- Rb2WO2F4 (space group #12): r²SCAN hole mass (at 4° from a) 22 m_e, hole mass (at 4° from the normal to the ab plane) 38 m_e, hole mass (along b) 39 m_e
- CaCr2O7 (space group P21): r²SCAN hole mass (at 2° from a) 13 m_e, hole mass (along b) 16 m_e
- Cs3KCu2F9 (space group P-3m1): r²SCAN hole mass (in the ab plane) 39 m_e
- Li2BaSnTe4 (space group #121): r²SCAN+rVV10 hole mass (in the ab plane) 0.44 m_e, hole mass (along c) 1.3 m_e